When CH3CH2OH* dissociating to CH2CH2OH* + H* on Ru(0001) at 3.1 Me-amd/nm² (1.59 nm² cell, Me-amd: N,N'-dimethylacetamidinate) is calculated with harmonic transition-state theory on RPBE//rev-vdW-DF2 (remark: the reactant is unbound in this method, so this means little), the log10 of the forward rate constant in s⁻¹ at 200 °C is -6.2, the log10 of the forward rate constant in s⁻¹ at 300 °C is -3.1 and the log10 of the forward rate constant in s⁻¹ at 400 °C is -0.9.

When the reaction Ir(Me-amd)(CO)2* → Ir(CH3NC(CH3)NCH2)(CO)2* + H* on Ir(111) precovered with 5.6 NH per nm² (1.61 nm² cell, Me-amd: N,N'-dimethylacetamidinate) is calculated with harmonic transition-state theory on r2SCAN+rVV10//rev-vdW-DF2 (remark: the same calculation in rev-vdW-DF2 missed its lab check on clean surfaces' barriers; the layer has a lower arrangement that the search missed; the layer rearranges into a higher form than its reference, and a lower one may exist; the search may have missed a lower arrangement of the layer; may be too fast, as any rise to the separated fragments isn't counted), the log10 of the forward rate constant in s⁻¹ at 200 °C is 4.6, the log10 of the forward rate constant in s⁻¹ at 300 °C is 6.0, the log10 of the forward rate constant in s⁻¹ at 400 °C is 7.0 and the log10 of the reactive sticking probability at 300 °C, assuming no blocking by the layer is 0.0.